First-principles data

ZrRhPdZn (space group I-4m2) / DFT (r2SCAN) / number of electrons in occupied 4d states per Zr atom: 3.1 / centroid of the occupied Zr 4d PDOS (E$_F$ = 0): -2.91 eV / number of electrons in occupied 4d states per Rh atom: 8.5 / centroid of the occupied Rh 4d PDOS (E$_F$ = 0): -2.67 eV / number of electrons in occupied 4d states per Pd atom: 9.2 / centroid of the occupied Pd 4d PDOS (E$_F$ = 0): -3.86 eV
NaVCl4 (space group C2/c) / r2SCAN+U+rVV10 / hull distance: 32 meV atom⁻¹ / density: 2.51 g/cm3